With optB86b-vdW on r2SCAN geometries, we obtain for solute Sn atoms in tungsten silicide (I4/mmm) (chemical potentials bounded by the elemental phases or spontaneous vacancy formation, competing compounds not considered) (remark: the same calculation in r2SCAN missed its lab check; may not be converged with the cell's size; this route is in doubt) an equilibrium activation energy of diffusion by Si vacancies, from its most stable site (W-rich) of 1.81 eV and an equilibrium activation energy of diffusion by Si vacancies, from its most stable site (Si-rich) of 2.27 eV.
With optB86b-vdW on r2SCAN geometries, we obtain for solute Zn atoms in nickel monosilicide (Pnma) (chemical potentials bounded by the elemental phases or spontaneous vacancy formation, competing compounds not considered) (remark: the same calculation in r2SCAN missed its lab check) an equilibrium activation energy of diffusion by Si vacancies, from its most stable site (Ni-rich) of 2.21 eV and an equilibrium activation energy of diffusion by Si vacancies, from its most stable site (Si-rich) of 3.19 eV.
With RPBE on r2SCAN geometries, we obtain for solute Ga atoms in titanium disilicide (Fddd) (chemical potentials bounded by the elemental phases or spontaneous vacancy formation, competing compounds not considered) (remark: the same calculation in r2SCAN missed its lab check) an equilibrium activation energy of diffusion by Si vacancies, from its most stable site (Ti-rich) of 2.09 eV and an equilibrium activation energy of diffusion by Si vacancies, from its most stable site (Si-rich) of 2.87 eV.